At the at 0 K, r2SCAN level, orthorhombic TiLi₆Si₂O₉ (Cmc2₁, #36) shows a maximum clamped Pockels coefficient r^S of 0.47 pm/V, a maximum clamped electro-optic figure of merit n³r of 2.2 pm/V and a maximum clamped n³r/ε (ε along the applied field) of 0.27 pm/V.

According to PBEsol, monoclinic Hf₃MgS₆ (C2/m, #12) (wavelength: 633, thickness: 10) has a CIELAB a* of -12, a colour coordinate b* of -12, a metric chroma (C*) of 17, an integrated solar absorptance A_sol of an optically flat surface of 61 %, a visible light transmittance of a film 10 nm thick of 64 % and a width of the energy window where the principal components of Re ε differ in sign of 0.68 eV.

According to r2SCAN, of the electrons alone, at long wavelengths, cubic PdSiSe (P2₁3, #198) has a n_max − n_min of 0.000 and an index of refraction (n) of 4.928.

At the time-dependent LDA level, α-lithium metaaluminate (R3̄m, #166) shows a main peak position of the TDDFT energy-loss function of 23.9 eV.

At the rev-vdW-DF2 level, monoclinic ordered Ta₀.₅Nb₀.₅S₃ (Pm, #6) shows a theoretical energy band gap of 0.00 eV.

At the r2SCAN+rVV10 level, LaPdBi2 (P4/nmm) shows a maximum plasma frequency over all directions of 4.31 eV and a plasma frequency spread Δωp (max − min) of 1.87 eV.

According to r2SCAN, hexagonal Al₂Ir₃Ac (P6/mmm, #191) has a volume of 18.0 Å3/atom.

At the r2SCAN level, hexagonal Tc₂Lu (P6₃/mmc, #194) shows an E_f of -0.28 eV atom⁻¹.

According to DD-r2SCANH with spin-orbit coupling, triclinic Ca₅Na₂I₁₂ (P1̄, #2) has a theoretical energy band gap of 5.85 eV.

According to r2SCAN+rVV10, tetragonal Ba₂OTe (P4/nmm, #129) has a mass density of 5.47 g/cm^3, an E_compound − E_competing phases of -47 meV atom⁻¹ and an E_coh per atom of 4.97 eV atom⁻¹.

At the r2SCAN level, cubic PbAuCaLi (F4̄3m, #216) shows a total magnetic moment per atom of 0.00 μB/atom.

At the r2SCAN's bands with HSE06's correction to the gap (with spin-orbit coupling) level, defect chalcopyrite ZnGa2S4 (I-4) (temperature: 300, carriers: holes, doping: 19) shows a theoretical band gap including spin-orbit coupling of 3.48 eV.